{"formula": "Be2F6Sr", "sg": "C2/c", "xc": "r2SCAN meta-GGA", "electric field gradient Vzz at Sr [×10²¹ V/m²]": 4.33, "strontium electric field gradient (EFG) asymmetry parameter": 0.44, "absolute value of eQV_zz/h at the strontium nucleus [MHz]": 31.9, "Sr NQR frequency ν_NQR (highest line) [MHz]": 5.23, "electric field gradient Vzz at Be [×10²¹ V/m²]": -0.31, "beryllium electric field gradient (EFG) asymmetry parameter": 0.56}
{"formula": "CaY5", "sg": "Cm", "xc": "r2SCAN meta-GGA", "net magnetization [μB per atom]": 0.0}
{"formula": "Cl10K4OTc2", "sg": "I4/mmm", "xc": "r²SCAN+rVV10", "separation of the two highest valence bands in the VBM spin channel [eV]": 0.00}
{"formula": "KAg2Cd2F7", "sg": "Imm2", "xc": "r2SCAN meta-GGA", "electron density-of-states effective mass [mₑ]": 0.60, "effective density of states in the conduction band at 300 K [per cm³]": 1.2e+19, "gap to the next-higher conduction band [eV]": 2.37, "effective mass of a hole (m*h) [mₑ]": 2.3, "mh* (DOS) [mₑ]": 6.3, "valence-band effective DOS at 300 K [per cm³]": 4e+20}